1. H interstitial in amorphous InGaZnO4 (cooling rate 3 K/ps): DD-PBE0 + transition-state theory with r2SCAN prefactors (remark: a learned potential made the glass; the activation energy is too high, to judge by measurements) σ(Ea) of the defect diffusivity across samples, q = +1, T = 100–400 °C 0.14 eV
2. oxygen vacancy in amorphous In–Ga–Zn–O (In:Ga:Zn = 2:1:1): DD-PBE0 + transition-state theory with r2SCAN prefactors (remark: a learned potential made the glass; not checked against measurements) σ(Ea) of the defect diffusivity across samples, q = +2, T = 100–400 °C 0.19 eV